Within GAM, SrYScTe4 (space group P2/m, #10) is found to have a harmonic mean of the directional hole effective masses of 0.373 mₑ, an isotropic shear modulus μ (Hill approximation) of 17.40 GPa, a Hill-averaged Young's modulus of 43.36 GPa, a highest Γ-point phonon frequency of the simulation cell of 196.5 cm⁻¹, an E_mix (ref. SrY2Te4 and SrSc2Te4, both P2/m) of -0.584 meV/atom and a Voigt-Reuss-Hill Poisson ratio ν_VRH of 0.246. Within DFT-PBEsol, ScGa4N5 (space group I-4m2) is found to have a harmonic mean of the directional hole effective masses of 0.732 mₑ, an isotropic shear modulus μ (Hill approximation) of 74.48 GPa, a Hill-averaged Young's modulus of 195.9 GPa, a single-crystal elastic constant C11 of 327.7 GPa and a single-crystal elastic constant C12 of 60.87 GPa. Within r2SCAN+D3(BJ), AuGaS2 (space group I-42m) (remark: doubtful) is found to have a harmonic mean of the directional hole effective masses of 0.643 mₑ. Within DFT-PBEsol, Sr2Zn2OSe2F2 (space group I4/mmm, #139) (remark: doubtful) is found to have a harmonic mean of the directional hole effective masses of 6.630 mₑ.